| Formula | Symmetry | System | Functional | Remark | γ_surf [J/m²] |
|---|---|---|---|---|---|
| RhCuGa2(100) surface | #4 | - | r²SCAN+rVV10 | - | 1.39 |
| Sc3HfOs8(10-10) surface | #156 | - | DFT-r2SCAN | - | 2.75 |
| Ni35IrTe24(010) surface | #6 | - | DFT-r2SCAN | - | 0.84 |
| MoTeO6 | R-3 | (01-12) surface | DFT-r2SCAN | - | 0.82 |
| Ca2MgMoO6(001) surface | #14 | - | DFT-r2SCAN | - | 1.27 |
| CoSi4 | I4/mmm | (001) surface, no spin | DFT-r2SCAN | - | 1.44 |
| Al2SiSe(210) surface | #33 | - | DFT-r2SCAN | may be polar | 0.73 |
| Ta3Ru8Al3Sn2(211) surface | #221 | - | r²SCAN+rVV10 | - | 3.02 |
| Zn2Be3Te5 | C2 | (42-3) surface | DFT-r2SCAN | - | 0.38 |
| Y3CuSiSe7(0001) surface | #173 | - | DFT-r2SCAN | may be polar | 0.68 |
| Zr3O3N2(100) surface | #63 | - | DFT-r2SCAN | - | 1.21 |
| Li3BiO4 | P42/mnm | (110) surface | r²SCAN+rVV10 | - | 0.76 |
| La2InGe2 | P4/mbm | (211) surface | DFT-r2SCAN | - | 0.84 |
| Sc2Ti6N7(100) surface | #225 | - | DFT-r2SCAN | - | 1.57 |
| Ni5Pd3 | R-3m | (0001) surface | DFT-r2SCAN | - | 1.32 |
| Tl2CS3(110) surface | #15 | - | r²SCAN+rVV10 | - | 0.26 |
| TaPt | Pmma | (111) surface | DFT-PBEsol | - | 2.56 |
| NaBa4B3N6(321) surface | #229 | - | DFT-r2SCAN | may be polar | 0.90 |
| Cd3Sn(100) surface | #59 | - | DFT-r2SCAN | - | 0.39 |
| Sc2TiC2(0001) surface | #164 | - | DFT-r2SCAN | - | 1.12 |
| Sr3Ca4Cd4Sb4Te5(0001) surface | #166 | - | r²SCAN+rVV10 | - | 0.57 |
| CuH2S4(10-1) surface | #12 | - | r²SCAN+rVV10 | - | 0.22 |
| Cs2CaSnI6(211) surface | #14 | - | r²SCAN+rVV10 | - | 0.23 |
| Li2MgGeSe4(110) surface | #31 | - | r²SCAN+rVV10 | - | 0.41 |